Formula, System, Method, Remark, ⁶⁷Zn quadrupole coupling C_Q (eQV_zz/h) [MHz]
non-crystalline InGaZnO4 formed by cooling at 3 kelvin per picosecond, "Zn atom (bonded to 4 O; 3.43 Å from the defect) at an O vacancy holding two H (charge 0; as two H on metals; the missing O was bonded to 3 In and 1 Zn; nearest metals Zn at 1.9 Å, In at 2.2 Å, In at 2.2 Å, In at 2.3 Å and Ga at 3.1 Å)", HSE06 on r²SCAN geometries, such values missed their lab check; a learned potential made the glass, 41.6